DFT results

| formula | theory | remark | result |
|---|---|---|---|
| amorphous Fe63Co26P11 | r2SCAN | a learned potential made the glass | density 7.639 g/cm³; mean coordination 12.505; mean bond length 2.561 Å; formation energy -0.034 eV/atom |
| glassy As42Te39Se19 (at.%) | r²SCAN+rVV10 | a learned potential made the glass; this method failed its lab check; its conductivities tend to be low | Allen-Feldman thermal conductivity at 300 K 0.134 W/(m K); thermal diffusivity at 300 K 0.105 mm²/s |
| glassy (HfO2)0.737(Ta2O5)0.117(SiO2)0.145 | r²SCAN+rVV10 | a learned potential made the glass | harmonic heat capacity (500 K) 0.351 J/(g K); harmonic heat capacity (600 K) 0.364 J/(g K) |
| melt-quenched amorphous Mo55Ni17Ti17Co11 (at.%) | r2SCAN | a learned potential made the glass; some cells are partly ordered | density 8.84 g/cm³ |